Calculated properties

formula & space group & method & remark & mixing enthalpy with respect to P63mc MgTe and P63mc MgO [meV atom⁻¹] \\
\hline
Mg4TeO3 & P6_3mc, hexagonal & PET-MAD-S 1.6 (machine-learned potential) & doubtful: the cell and its end members may not have kept one structure & 250.2 \\